| Compound | System | Functional | Remark | Gibbs free energy increase at 25 °C between the two points that define the ωB97M-V barrier [kJ mol⁻¹] |
|---|---|---|---|---|
| wet-etch step in which HF and H₃O⁺ in water jointly break the Al-O bond of the Al₂O₃ cluster model AlCl₂(H₂O)-OAl(OH)₂(H₂O) | explicit solvation by 3 extra waters, 1 molar etchant in preassociated form, bond from metal to entering group formed first | B3LYP-D4/C-PCM | this method missed its lab check; the metal has fewer neighbors than in many solids, so may react far more easily than its film; the metal may hold too few waters; ωB97M-V's barriers on metals are below measured ones; forms with a further bridge, which can be much lower, were left out | 27.2 |
| aqueous cleavage of the Si-H bond of Si(OH)-H on an edge of a ten-atom cage cut from silicon and capped with H, as on a (100) face (a cluster model of silicon) by OH⁻ with N(CH3)4⁺ | associative mechanism, 3 additional explicit waters, preformed etchant complex at 1 mol/L | B3LYP-D4/C-PCM | this method missed its lab check | 77.0 |